- monoclinic Y2Mn2Ga2Si (space group #12): PET-OMat-S (machine-learned potential) wavenumber of the lowest-lying optical phonon at the Brillouin zone centre (negative if imaginary) 75.61 1/cm
- tetragonal Ti4CoZn3 (space group #123): PET-OMat-S (machine-learned potential) wavenumber of the lowest-lying optical phonon at the Brillouin zone centre (negative if imaginary) 70.70 1/cm
- tetragonal Ba2RuHgN (space group #123): DFT (LDA) wavenumber of the lowest-lying optical phonon at the Brillouin zone centre (negative if imaginary) 19.01 1/cm
- triclinic C2H6N10O2 (space group #2), at 6 GPa: PET-OMat-S+D3(BJ) (machine-learned potential) (remark: doubtful: it relaxed to a cell whose proportions differ from the given one's by over 8%) wavenumber of the lowest-lying optical phonon at the Brillouin zone centre (negative if imaginary) 81.77 1/cm
- tetragonal MnPd3Ni4 (space group #139): DFT-r2SCAN wavenumber of the lowest-lying optical phonon at the Brillouin zone centre (negative if imaginary) 109.6 1/cm
- cubic PtCu3Al4 (space group #229): MACE-MPA-0 (machine-learned potential) wavenumber of the lowest-lying optical phonon at the Brillouin zone centre (negative if imaginary) -40.74 1/cm
- orthorhombic Pt5IrGe3 (space group #38): PET-OMat-S (machine-learned potential) wavenumber of the lowest-lying optical phonon at the Brillouin zone centre (negative if imaginary) 38.86 1/cm
- monoclinic ordered InSe0.5S0.5 (space group #11): PET-OMAD-S+D3(BJ) (machine-learned potential) wavenumber of the lowest-lying optical phonon at the Brillouin zone centre (negative if imaginary) 38.09 1/cm
- C28H20F4N6 (space group P21/m): r2SCAN+D3(BJ) (remark: doubtful: the cell isn't fully relaxed) wavenumber of the lowest-lying optical phonon at the Brillouin zone centre (negative if imaginary) 23.86 1/cm
- tetragonal Pd8Li (space group #139): DFT-PBEsol wavenumber of the lowest-lying optical phonon at the Brillouin zone centre (negative if imaginary) 120.3 1/cm
- monoclinic Si4Ge7C5 (space group #6): PET-OMat-S (machine-learned potential) wavenumber of the lowest-lying optical phonon at the Brillouin zone centre (negative if imaginary) 25.70 1/cm
- Sc2InS (space group R-3m): DFT (LDA) wavenumber of the lowest-lying optical phonon at the Brillouin zone centre (negative if imaginary) 106.5 1/cm
- Zr3HfO8 (space group Pmm2), +4.5% shear strain between [100] and [010]: DFT-PBEsol wavenumber of the lowest-lying optical phonon at the Brillouin zone centre (negative if imaginary) 82.74 1/cm, direction-averaged optical dielectric constant 5.493, direction-averaged n(0) 2.344
- TiCoIrAl (space group P4222): MACE-MPA-0 (machine-learned potential) wavenumber of the lowest-lying optical phonon at the Brillouin zone centre (negative if imaginary) 102.3 1/cm
- Ta2RhNi8 (space group C2/m): MACE-MPA-0 (machine-learned potential) wavenumber of the lowest-lying optical phonon at the Brillouin zone centre (negative if imaginary) 99.66 1/cm
- monoclinic Al6Te2S (space group #12): PET-OMat-S (machine-learned potential) wavenumber of the lowest-lying optical phonon at the Brillouin zone centre (negative if imaginary) -68.27 1/cm
- monoclinic ZnC2N2S2 (space group #15): PET-OMAD-S (machine-learned potential) wavenumber of the lowest-lying optical phonon at the Brillouin zone centre (negative if imaginary) -104.3 1/cm
- Au2AlBO4 (space group I-4): SevenNet-l3i5 (machine-learned potential) wavenumber of the lowest-lying optical phonon at the Brillouin zone centre (negative if imaginary) 39.04 1/cm
- Ba3CaGe2O8 (space group P-3m1): DFT-PBEsol wavenumber of the lowest-lying optical phonon at the Brillouin zone centre (negative if imaginary) -66.36 1/cm
- Ru, biaxially strained by -0.8% in the (0001) plane: DFT-r2SCAN wavenumber of the lowest-lying optical phonon at the Brillouin zone centre (negative if imaginary) 197.8 1/cm
- triclinic C14H14N4O6 (space group #2), uniaxially strained by +3% along [100]: PET-MAD-S 1.6+D3(BJ) (machine-learned potential) wavenumber of the lowest-lying optical phonon at the Brillouin zone centre (negative if imaginary) 47.70 1/cm
- rhombohedral LiNi2IO6 (space group #146): PET-OMat-S (machine-learned potential) wavenumber of the lowest-lying optical phonon at the Brillouin zone centre (negative if imaginary) 161.2 1/cm
- tetragonal Li2InICl2 (space group #121): DFT-PBEsol wavenumber of the lowest-lying optical phonon at the Brillouin zone centre (negative if imaginary) 11.54 1/cm, direction-averaged optical dielectric constant 4.213, direction-averaged n(0) 2.053
- tetragonal Ti2Fe2Rh2InAl (space group #115): DFT-PBEsol wavenumber of the lowest-lying optical phonon at the Brillouin zone centre (negative if imaginary) 133.3 1/cm
- tetragonal Sr2CoPd3Ge4 (space group #115): PET-OMat-S (machine-learned potential) wavenumber of the lowest-lying optical phonon at the Brillouin zone centre (negative if imaginary) 61.59 1/cm
- tetragonal Li4UO5 (space group #87), biaxially strained by +1.5% in the (001) plane: DFT-HSE06 wavenumber of the lowest-lying optical phonon at the Brillouin zone centre (negative if imaginary) 118.5 1/cm
- C15 ZrCo2 (space group Fd-3m), +0.5% biaxial strain in the (001) plane: MACE-MPA-0 (machine-learned potential) wavenumber of the lowest-lying optical phonon at the Brillouin zone centre (negative if imaginary) 103.8 1/cm
- dhcp Al, biaxially strained by +2.25% in the (0001) plane: DFT-r2SCAN wavenumber of the lowest-lying optical phonon at the Brillouin zone centre (negative if imaginary) 99.46 1/cm
- monoclinic Pb2BiNbO6 (space group #12): MACE-MPA-0 (machine-learned potential) wavenumber of the lowest-lying optical phonon at the Brillouin zone centre (negative if imaginary) -45.09 1/cm
- triclinic Li2Ba7Sn2P12O40 (space group #2): MACE-MPA-0 (machine-learned potential) wavenumber of the lowest-lying optical phonon at the Brillouin zone centre (negative if imaginary) 39.21 1/cm
- rhombohedral KInCl3 (space group #148): N12 wavenumber of the lowest-lying optical phonon at the Brillouin zone centre (negative if imaginary) 45.30 1/cm, direction-averaged optical dielectric constant 3.076, direction-averaged n(0) 1.754
- monoclinic C6H9N3S2 (space group #4): rVV10 wavenumber of the lowest-lying optical phonon at the Brillouin zone centre (negative if imaginary) 23.32 1/cm